With r2SCAN+rVV10, we obtain for C5H12ClN (P21/c) an electron effective mass m* of 7.00 m_e.
Calculations on lithium hydroxide chloride (Pnma) with r²SCAN yield an electron effective mass m* of 0.59 m_e.
Calculations on Sr2Sn(OH)8 (P21/c) with r²SCAN yield an electron effective mass m* of 0.46 m_e.
Calculations on AgIn3Sb2Te2 (P-4m2) with HSE06 + spin-orbit coupling yield an electron effective mass m* of 0.04 m_e.
With r2SCAN+rVV10, we obtain for HgRuF5 (C2/c) an electron effective mass m* of 1.70 m_e.
Calculations on C5H5AgClN5O4 (P-1) with r2SCAN+rVV10 yield an electron effective mass m* of 9.20 m_e.
Calculations on tribarium diantimonide (P-3m1) with r2SCAN+rVV10 yield an electron effective mass m* of 0.40 m_e.
With r2SCAN+rVV10, we obtain for EuSn2I6 (R-3m) an electron effective mass m* of 0.41 m_e.
Calculations on HfTi2O6 (C2/m) with r²SCAN yield an electron effective mass m* of 1.50 m_e.
Calculations on LiSrAlSb2 (P3m1) with r2SCAN+rVV10 yield an electron effective mass m* of 0.11 m_e.
With r2SCAN+U, we obtain for Zn2Al3CrO8 (R-3m) an electron effective mass m* of 1.50 m_e.
Calculations on Ca3Mo2Si4O14 (C2/c) with r2SCAN+U yield an electron effective mass m* of 0.53 m_e.
With r²SCAN, we obtain for perovskite rubidium calcium hydride an electron effective mass m* of 0.53 m_e.
With r2SCAN+rVV10, we obtain for CsPmIn2Br6 (R3) an electron effective mass m* of 1.80 m_e.
With r²SCAN, we obtain for Li6FeH8 (Fm-3m) an electron effective mass m* of 0.79 m_e.
With r2SCAN+rVV10, we obtain for K2AlBr5 (I4mm) an electron effective mass m* of 0.49 m_e.
With r²SCAN, we obtain for AcAg2BS4 (I222) an electron effective mass m* of 0.58 m_e.
Calculations on C26H34N4O6S2 (P-1) with r2SCAN+rVV10 yield an electron effective mass m* of 10.00 m_e.
Calculations on Zr3Ru4Sn (R-3m) with r²SCAN yield an electron effective mass m* of 0.39 m_e.
Calculations on TlGeCl2F (P21/m) with r2SCAN+rVV10 yield an electron effective mass m* of 0.66 m_e.
Calculations on CrPSeS3 (C2/m) with r2SCAN+rVV10 yield an electron effective mass m* of 1.20 m_e.
With r2SCAN+U, we obtain for Na2Ni(SeO4)2 (P-1) an electron effective mass m* of 0.71 m_e.
With r²SCAN, we obtain for Sr2SnO4 (P42/ncm) an electron effective mass m* of 0.41 m_e.
Calculations on Na2CdBr2Cl2 (Cmmm) with r2SCAN+rVV10 yield an electron effective mass m* of 0.39 m_e.